compound	symmetry	system	method	density of states within about 0.2 eV of the Fermi level [states/eV per atom]
tetragonal CsO2	I4/mmm	(100) surface, 11.2 Å film	PBE	2.252
Co₂Al₅ (001)	C2/m	17.8 Å thick	LDA	0.479
D022 TiAl3	I4/mmm	(100) surface, 3.8 Å film	PBEsol	1.065
CuSn4	Ccce	(110) surface, 5.5 Å film	PBEsol	0.421
W₂Mo (010)	Fmmm	11.1 Å thick	PBEsol	0.715
titanium monoboride (001)	Pnma	9.1 Å thick	PBE	0.737
Cd₄S₃Te (112̄0)	R3̄m	5.8 Å thick	PBEsol	0.417
MoReS₄	Pmma	two-dimensional (2D) nanosheet, 1 monolayer	optB88-vdW	0.575